Calculations on an O vacancy occupied by a single H atom in a-InGaZnO4 (charge +1, with H bonded to Ga at 1.90 Å, In at 1.97 Å, and 2.48 Å from the nearest O) with r2SCAN (remark: a learned potential made the glass; this method's wavenumbers just missed their lab check) yield a highest harmonic wavenumber of H of 1127 cm-1 and a Bader charge of H of -0.47 e.